DFT results

r2SCAN molecular dynamics predicts that the recoil ejection of SiH2 from the surface of Si(111), with one H on each top Si atom, then modified (added H: 3.5 per nm²) (single 6.554 eV recoil event, entire SiH2 fragment knocked perpendicularly away from the surface, initially held by 2 Si–Si bonds with its Si atom 0.94 Å lower than the highest atom, lateral cell area 1.15 nm², 0 K) has a strongest force attracting the SiH2 species back towards the surface of 3.43 eV/Å, a vertical displacement of SiH2 at maximum force of 1.13 Å, an ejection angle from the surface normal as the SiH2 clears the surface of 8 °, an in-plane centre-of-mass kinetic energy of the SiH2 group as it comes free of 0.01 eV, an internal kinetic energy of SiH2 at the moment of escape of 0.00 eV and a kinetic energy in the slab upon escape of the SiH2 species of 0.50 eV.